DFT results

1. monoclinic ZrO2 in No. 14, Y–H defect pair (Y_Zr–H_i), charge -1, spin 1/2, about C1 symmetry, nucleus: Zr with 7 O at 2.14 to 2.26 Å and 1 H at 2.35 Å, with the most spin: DD-PBE0 on HSE06 geometries (remark: hardly checked against measurements for such a metal; this charge is never the stable one; much of the isotropic part may be the PAW potential's error; the isotropic part is numerically unsure by about 3 MHz; the orbital term is left out, and may be large; the isotropic part lacks core polarization) isotropic ⁹¹Zr hyperfine coupling a 59.2 MHz